DFT results

compound  functional  theoretical band-gap energy [eV]
double perovskite NbScBa$_{2}$O$_{6}$  PBE0  4.96